DFT results

Q: What does PBEsol give for GaAl5P4Sb2 in Cm, #8 (at the lattice parameters of GaAl5P4As2)?
A: The calculated E_gap is 0.50 eV.

Task: estimate the B3PW91 result for Mg3Zn3S5Se in P1, #1 (uniaxial strain ∥ [100]: +2.4%).
Answer: calculated E_gap 3.92 eV

Task: estimate the PBEsol result for Heusler VFe2Al (under biaxial strain of +1% in the (001) plane).
Answer: calculated E_gap 0.00 eV

Q: What does PBEsol+DMFT give for PdCuAu6 in I4/mmm, #139?
A: The calculated E_gap is 0.00 eV.

Q: What does HSE06 give for Be2HgZnSeTe3 in Pmm2, #25?
A: The calculated E_gap is 1.76 eV.

Q: What does PBEsol give for Tl4HClBr2 in P2/m, #10?
A: The calculated E_gap is 1.16 eV.

Task: estimate the LDA result for TiPt2Se6 in C2/m, #12.
Answer: calculated E_gap 0.16 eV

Task: estimate the HSE06 result for Cs4AsI in R-3m, #166.
Answer: calculated E_gap 0.37 eV

Task: estimate the r2SCAN result for SiGe3 in I-42d.
Answer: calculated E_gap 0.76 eV

Q: What does N12-SX give for C13H6Cl2N3O2 in P21/c (-4.5% biaxial strain in the (001) plane)?
A: The calculated E_gap is 1.23 eV.

Task: estimate the LAK result for PdAs2O6 in P-31m, #162 (under biaxial strain of +0.5% in the (10-10) plane).
Answer: calculated E_gap 0.00 eV

Task: estimate the HSE06 result for Zr4Nb5 in P-3m1, #164 (at the lattice parameters of Ta4Nb5).
Answer: calculated E_gap 0.00 eV

Q: What does HSE06 give for LaYScAlO6 in R3, #146 (-1.5% strain along [11-20], no Poisson relaxation)?
A: The calculated E_gap is 6.03 eV.

Q: What does evGW@r²SCAN give for MgC2 in P42/mnm, #136?
A: The calculated E_gap is 5.24 eV.

Task: estimate the HSE06 result for BaZn2Bi2 in I4/mmm, #139 (uniaxial strain ∥ [110]: +1.5%).
Answer: calculated E_gap 0.00 eV

Task: estimate the HSE06+D3 result for ScSbSe3 in P21/m, #11.
Answer: calculated E_gap 1.15 eV

Q: What does HISS+SOC give for PdAu6In in I4/mmm, #139?
A: The calculated E_gap is 0.00 eV.

Task: estimate the HSE06 result for Ba3C in Cmme, #67.
Answer: calculated E_gap 0.00 eV

Q: What does HISS give for Ti6Sb2O in C2/m?
A: The calculated E_gap is 0.00 eV.

Q: What does HSE06 give for Zr8OsRu in P-1, #2 (uniaxial strain ∥ [001]: -0.8%)?
A: The calculated E_gap is 0.00 eV.

Task: estimate the rSCAN result for AgCu4S4 in P-3m1, #164.
Answer: calculated E_gap 0.00 eV

Task: estimate the HSE06 result for Ca2Sr2SiGe in P-4m2, #115.
Answer: calculated E_gap 0.87 eV

Task: estimate the rev-vdW-DF2 result for AlI2Br in C2/m.
Answer: calculated E_gap 2.94 eV

Q: What does HSEsol give for a sheet of GaB3N2P2 (+1% uniaxial strain in its plane, at right angles to a shortest lattice vector)?
A: The calculated E_gap is 2.51 eV.